Simulation summary

According to r²SCAN+rVV10, 4H-polytype SiC(000-1) with a single H on each top C atom, after it has adsorbed 6.1 H per nm² (0.98 nm^2 surface supercell) (remark: a rebuilt layer, which a real surface needn't reach; from a provisional projection; on the hexagonally stacked one of this polytype's two terraces) has a mean ICOHP of the intact back bonds to Si before the modification (surface C bonded to 1 H of the added atoms) of -7.24 eV and a mean ICOHP of the intact back bonds to Si after the modification (surface C bonded to 1 H of the added atoms) of -7.38 eV.